First-principles data

1. Tb2Ti2O5S2 (space group I4/mmm): r2SCAN meta-GGA (remark: 4f moments left out) magnetic moment 0.0 μB per atom
2. GeS2 (space group C2/c): r2SCAN+rVV10 magnetic moment 0.0 μB per atom
3. Mn5Si3-type Zr5Si3 (space group P63/mcm): DFT (PBEsol) magnetic moment 0.0 μB per atom
4. LaBi7Si8O28 (space group C2): r2SCANh magnetic moment 0.0 μB per atom
5. titanium aluminum silicide Ti4AlSi7 (space group I-4m2): r2SCAN meta-GGA magnetic moment 0.0 μB per atom
6. Rh2Ga5 intermetallic (space group C2/c): r2SCAN meta-GGA magnetic moment 0.0 μB per atom
7. Cs2SiP2 (space group Ibam): r2SCAN meta-GGA magnetic moment 0.0 μB per atom
8. calcium vanadium oxide CaV3O6 (space group P42/nmc): r2SCAN meta-GGA magnetic moment 0.5 μB per atom
9. chalcopyrite AgInSe2 (space group I-42d): r2SCAN meta-GGA magnetic moment 0.0 μB per atom
10. nickel oxide Ni5O8 (space group R-3m): r2SCAN+U+rVV10 magnetic moment 0.0 μB per atom
11. Nb5V3S20 (space group Cm): r2SCAN+rVV10 magnetic moment 0.0 μB per atom
12. Bi3In3S8 (space group R-3m): r2SCAN+rVV10 magnetic moment 0.0 μB per atom